## reaction MoCp(CO)2(NO)* → Mo(CO)2(NO)* + (Cp)* on Mo(321) precovered with 1.8 (Cp) per nm², in-plane cell area 1.67 nm²
optB88-vdW//rev-vdW-DF2 results
remark: the same calculation in rev-vdW-DF2 missed its lab check on clean surfaces' barriers; the barrier may be far too high, as the path may not begin at the reactant's lowest pose; the clean surface's value is doubtful
ΔΔE_TS (covered − clean, each vs. gas phase): 1.02 eV

## the reaction Ru(dmbd)(CO)3* → Ru(dmbd)(CO)2* + CO* on Ru(0001) precovered with 3.8 NH per nm², 1.59 nm² cell, dmbd: 2,3-dimethylbutadiene
RPBE//rev-vdW-DF2 results
remark: it binds differently on the clean surface
ΔΔE_TS (covered − clean, each vs. gas phase): 1.06 eV